* amorphous InGaZnO4 of low density (5.53 g/cm³), O atom (neighbours Zn at 1.98 Å (which has 5 O), Zn at 1.99 Å (4 O), Zn at 2.04 Å (4 O), In at 2.05 Å (5 O)), defect-free, quenched sample 8, 1 eV broadening, energy scale calibrated to ZnO's measured peak: r2SCAN with half a core hole (remark: not checked against measurements; a learned potential made the glass) X-ray absorption cross-section σ at O K-edge peak 1 of 3 0.97 Mb, O K-edge absorption cross section at the 2nd of 3 peaks 1.36 Mb, σ_abs at the 3rd of 3 O K-edge peaks 0.44 Mb